DFT results

compound, symmetry, theory, remark, highest Γ-point phonon frequency [1/cm]
triclinic Ti₂Se₉, "P-1, #2", r2SCAN+rVV10, without LO-TO splitting, 355
SrAuF6, P-1, r2SCAN, without LO-TO splitting, 580
orthorhombic Sr₂ZrTe₄, "Pbam, #55", r2SCAN+rVV10, has imaginary modes; without LO-TO splitting, 202
rhombohedral CsTe₂O₆, "R-3m, #166", r2SCAN, without LO-TO splitting, 733
orthorhombic Ba₄BiInO₈, "Cmmm, #65", r2SCAN, has imaginary modes; without LO-TO splitting, 664
rhombohedral BaGe(SO₄)₂, "R-3m, #166", r2SCAN, has imaginary modes; without LO-TO splitting, 1180
Sr2PbO4, Pbam, r2SCAN, without LO-TO splitting, 533
monoclinic CaIn₂SnTe₄, "P2/m, #10", r2SCAN+rVV10, without LO-TO splitting, 187